First-principles data

* Al, H_i diffusion, path: the lowest for long-range travel: DFT (PBEsol) (remark: a rival form or path lies close; this method missed its lab check) volume of migration, defined as +∂Em/∂p 0.4 Å^3, strain derivative of the migration barrier for biaxial strain in the (111) plane (tensile positive), minimum over orientations -18 meV/%, maximum ∂Em/∂ε_biax over orientations, (111) plane, tensile strain positive 3 meV/%, strain derivative of the migration barrier for uniaxial stress along [100] (tensile strain positive) -1 meV/%
* the gas-phase reaction CH3CCC(CH3)O → CH3C(O)CCCH2 + H: optB88-vdW//PBE0-D3(BJ) (remark: not checked against measurements) ΔrH(298 K) 355.2 kJ mol⁻¹
* free-standing (100) slab of nonpolar orthorhombic (Pbcn) Hf0.5Zr0.5O2 with 8 cation layers, indices based on a 4.9 × 5.7 × 5.2 Å unit cell, layered Hf/Zr ordering, bare surfaces: r²SCAN+rVV10 (remark: not checked against measurements; the k-mesh can miss a band edge) EA (bulk band edge, mean of both faces) 2.73 eV
* gas-phase reaction Si(OEt)4 → SiH(OEt)3 + MeCHO: PBE0-D3(BJ) (remark: not checked against measurements) enthalpy of activation, ΔH‡, at T = 298 K for one step 294.0 kJ mol⁻¹, entropy of activation at 298 K and 1 bar (one step) -1 J/(mol K)